DFT results

Cu2TiO5 (Cmcm) | r2SCAN+U | magnetic moment 0.00 μB/atom
triclinic FeYAsO6 (P-1, triclinic) | r2SCAN+U+rVV10 | magnetic moment 0.00 μB/atom
rhombohedral ZnSr2SeO6 (R-3m, rhombohedral) | r²SCAN | magnetic moment 0.00 μB/atom
orthorhombic Mn2CoBr6 (Pnnm, orthorhombic) | r2SCAN+rVV10 | magnetic moment 0.00 μB/atom